{"formula": "In3Ga5P8", "sg": "Amm2", "case": "Si substituting for P (site 1 of 5), 1 in 16", "xc": "r²SCAN+SOC", "computed widest band gap in the vicinity of the Fermi level [eV]": 1.056, "computed ε(lowest unoccupied) − ε(highest occupied) [eV]": 0.000}
{"formula": "SnZrS4", "sg": "C2/m", "xc": "DSH", "computed widest band gap in the vicinity of the Fermi level [eV]": 2.051, "computed ε(lowest unoccupied) − ε(highest occupied) [eV]": 2.051}